Calculated properties

With HSE06, we obtain for WAl2O6 in No. 136 a calculated min. direct gap of 3.05 eV.